DFT results

crystal; system; method; remark; result
5-layer stack of BN in Ab Bc Ca Ab Ba stacking; sites lettered from the bottom, anions in capitals; HSE06 on r2SCAN+rVV10 geometries; not checked against measurements; calculated VBM–CBM gap 5.28 eV
(Zn, Hf)-codoped w-AlN with Zn on 8.33% and Hf on 8.33% of cation sites; stress-free, one quasi-random Al40Zn4Hf4N48 cell; DFT (LDA); the same calculation in HSE06 missed its lab check; calculated VBM–CBM gap (counting any defect levels) 2.49 eV